orthorhombic InWO<sub>4</sub> (Cmmm, #65) (300 K) was studied in r²SCAN+U, where its single-grain lattice thermal conductivity κ<sub>l</sub> (a axis, 100 nm grain) equals 13 W/(m K), its grain-interior phonon thermal conductivity parallel to b at 100 nm grain size equals 10 W/(m K) and its lattice contribution to the thermal conductivity along c within one grain of size 100 nm equals 25 W/(m K).
P-type carriers in rhombohedral Bi<sub>3</sub>O<sub>3</sub>S (R-3, #148) was studied in r²SCAN + SOC (remark: The undoped crystal's own electrons and holes change the coefficient by 10 μV/K or more up to 10²¹ per cm³ at 300 K, up to 10²¹ at 600 K and up to 10²¹ at 900 K, and the second set's often at heavier doping and lower temperature too. Those values hang on the overlap, and on giving electrons and holes the same relaxation time. r2SCAN can close a real gap. HSE06 gives these bands no gap), where its Seebeck coefficient at 300 K and a carrier concentration of 1e+18 cm⁻³ equals 5 μV K⁻¹, its Seebeck coefficient at 300 K and a carrier concentration of 1e+19 cm⁻³ equals 5 μV K⁻¹, its Seebeck coefficient at 300 K and a carrier concentration of 1e+20 cm⁻³ equals 7 μV K⁻¹ and its Seebeck coefficient at 300 K and a carrier concentration of 1e+21 cm⁻³ equals 14 μV K⁻¹.